{"compound": "AsNaRh", "space_group": "P213", "system": "fixed SrRhAs cell", "method": "GGA-PBEsol", "calculated Eg [eV]": 0.0}
{"compound": "MgO3V", "space_group": "Cmcm", "system": "+2.4% (100) biaxial strain", "method": "MACE-MPA-0 (machine-learned potential)", "E(ε) − E(0) [meV/atom]": 11.79, "average in-plane stress (tensile positive) [GPa]": 5.236}
{"compound": "C4H9As7", "space_group": "P21/m", "method": "rVV10", "average volume per atom [Å³/atom]": 16}
{"compound": "inverse spinel magnesium orthotitanate", "space_group": "Imma", "system": "-3% (010) biaxial strain", "method": "rigid-ion Morse (force field)", "average volume per atom [Å³/atom]": 11}
{"compound": "Hf3TiS8", "system": "sheet", "method": "r²SCAN", "ionization potential [eV]": 6.6}
{"compound": "HfO6S2", "space_group": "P-3m1", "method": "r2SCAN+D3(BJ)", "E_f [eV per atom]": -2.2}
{"compound": "SnS2", "space_group": "R-3m", "system": "at 3 GPa", "method": "DFT-LDA", "average volume per atom [Å³/atom]": 20}
{"compound": "Ca2RuIrO6", "space_group": "C2/m", "method": "r²SCAN", "lattice constant a [angstrom]": 9.809, "lattice parameter b [angstrom]": 3.160, "lattice parameter c [angstrom]": 7.309, "ρ [g/cm3]": 6.882, "⟨dNN⟩ [angstrom]": 2.069, "angle between the a and c axes of the conventional cell [°]": 90.05}